We ran PET-OMat-S (machine-learned potential) on Se replacing S (next to 1 Hf and 2 Pt) in HfPtS<sub>2</sub>Te<sub>2</sub> (space group No. 6) (substituted fraction x = 1/8) (remark: doubtful: it includes the strain energy of another functional's geometry) and found that its substitution energy E<sub>sub</sub> is -0.01 eV.